First-principles data

T-phase (P42/nmc) HfO₂ (101) film with 2 layers of metal ions and vacuum on both sides, orientation given for a 3.6 × 3.6 × 5.2 Å bulk cell, top and bottom each with 4 × (O exchanged for 2 F) per 45 Å²; r2SCAN on r2SCAN+rVV10 geometries (remark: not checked against measurements); E(parent bulk) − E(monoclinic P21/c bulk) 147.5 meV per cation
freestanding (111)-oriented Hf₀.₅Zr₀.₅O₂ thin film 5 cation layers thick, cut from the ferroelectric orthorhombic Pca2_1 phase, polar c axis, alternating Hf and Zr planes, 1 O adsorbed as peroxide on each surface per 45 Å² cell; one-shot HSE06 on r2SCAN+rVV10 orbitals and geometries (remark: not checked against measurements); E(parent bulk) − E(monoclinic P21/c bulk) 66.1 meV per cation; ΔIP vs. bare film (bulk VBM reference, mean of both surfaces) 0.14 eV
freestanding (011)-oriented nonpolar Pbcn ZrO₂ thin film with a thickness of 5 cation layers, indexing cell: 5.0 × 5.6 × 5.2 Å, adsorbates: none; LDA on r2SCAN+rVV10 geometries (remark: not checked against measurements); E(parent bulk) − E(monoclinic P21/c bulk) 198.1 meV per cation